Calculated properties

Q: What does HSE06 + SOC give for free holes in HfTe5 (Cmcm, no. 63)?
A: The thermoelectric power (TEP) at 600 K with doping of 1e+19 per cubic centimetre is 2 μV K⁻¹.

Q: What does r²SCAN with HSE06 band edges give for a vacancy on the zinc sublattice (V_Zn) in LiNbO3-type ZnTiO3 (R3c, no. 161)?
A: The number of unpaired electrons in the +1 charge state is 1 and the number of unpaired electrons in the 0 charge state is 0.00.

Q: What does r²SCAN give for Nb2AuC (R3m, no. 160)?
A: The Vzz(Au) is -35.0 ×10²¹ V/m², the quadrupole asymmetry parameter for gold is 0.00, the absolute value of eQV_zz/h at the gold nucleus is 463 MHz, the max. NQR freq. (Au) is 232 MHz and the Vzz(C) is 0.11 ×10²¹ V/m².

Task: estimate the r²SCAN + SOC result for BaTiCuAs2 (I-4m2, no. 119).
Answer: magnetic anisotropy energy density -0.14 MJ/m³ and magnetic anisotropy energy (MAE) -0.10 meV per magnetic atom

Q: What does r²SCAN give for the 193Ir Mössbauer spectrum of Ca3IrSi3 (Cmcm, no. 63)?
A: The Ir quadrupole splitting is 4.16 mm/s, the Vzz(Ir) is 25.7 ×10²¹ V/m² and the quadrupole asymmetry parameter for iridium is 0.54.

Q: What does r²SCAN with HSE06 band edges give for a titanium self-interstitial (Ti_i) in LiNbO3-type MgTiO3 (R3c, no. 161) (at the allowed chemical potentials that minimize its formation energy) (remark: further charges may be stable)?
A: The defect formation energy with EF halfway between the VBM and CBM is -2.87 eV.

Task: estimate the r²SCAN result for BaIrSn (P21/c, no. 14).
Answer: Vzz(Ir) 30.0 ×10²¹ V/m² and quadrupole asymmetry parameter for iridium 0.47

Q: What does r²SCAN with HSE06 band edges give for oxygen-site carbon (C_O) in Ba4Ga2O7 (P21/c, no. 14) (Wyck. 2a, frac. coords. 0 0 0, most defect-favoring growth limit)?
A: The defect formation energy with EF halfway between the VBM and CBM is 2.87 eV.